Simulation summary

Compound & Case & Theory & Remark & Pt 4f7/2 BE (vs. E_F, one-point calibration to experiment) [eV] & Pt 4f7/2 chemical shift referenced to the substrate's own Pt 4f7/2 line [eV] \\
\hline
clean Pt(111) & surface Pt atom (bonded to 9 Pt, and to C of the adsorbate; 0.2 Å above the adsorbate-free surface's top heavy atom; one of 6 alike) beside reacted dicobalt hexacarbonyl tert-butylacetylene (split into C12H9Co2O6 (on Pt) and H (on Pt)), coverage 0.94 per nm² & RPBE ΔSCF on r2SCAN+rVV10 geometries & its lab check passed, but had no case like this; other products may be lower & 71.51 & 0.45 \\